r²SCAN with spin-orbit coupling predicts that wurtsalt ZnZrN2 (P3m1, No. 156) has a Rashba contribution to the spin texture at the conduction band edge (r2SCAN) of 77 %, a r²SCAN single-axis weight of the spin polarisation at the bottom of the conduction band of 88 %, an overall single-axis fraction of the CBM spin texture (r2SCAN) of 37 % and a valley splitting at the valence band maximum (r2SCAN) of 0.000 meV.